Computed values

* In4Ca5Li6Br20 in P-3: r2SCAN+rVV10 net magnetic moment 0.0 μB per atom
* CoThGe3 in I4mm: r2SCAN resistivity at 300 K of a square wire 8 nm wide in r2SCAN 31.5 μΩ cm
* ThBiLu2O4 in P4/mmm: r2SCAN+rVV10 volume 17 Å³ per atom
* BiSbI2 in C2/m: r2SCAN+D4 mean electron effective mass 0.28 electron masses